bare TiN(100) versus amorphous SiO2 with 4.1 OH per nm², initial uptake of MoCl5 after the inhibitor (tert-butyl)(dimethylamino)dimethylsilane (100 Pa; a full layer wherever it stays), precursor at 10 Pa by transition-state theory on optB88-vdW//r2SCAN+rVV10 (no better than guessing on published processes) (remark: r2SCAN+rVV10 missed its lab check on sticking probabilities; first steps on ideal surfaces, not a film's selectivity; one patch of a glass that a learned potential made; the slab has a lower form; this approach missed its lab check on selectivity) → log10 of the uptake rate on TiN(100) over that on SiO2 at 250 °C 11.0